Simulation summary

At the r2SCAN level, VBN2 (space group C2/m) shows a calculated smallest direct gap of 0.43 eV.
According to HSEsol, CsNa2Zn3Sb3 (space group P-62m) has a calculated smallest direct gap of 1.21 eV, a calculated density of 4.51 g/cc and a decomposition energy (negative if stable) of 72 meV atom⁻¹.
At the PBE level, Cs3Lu2Cl9 (space group R3m) shows a calculated smallest direct gap of 5.10 eV.
According to HSE06, ZnAl2Te4 (space group I-4) has a calculated smallest direct gap of 2.56 eV.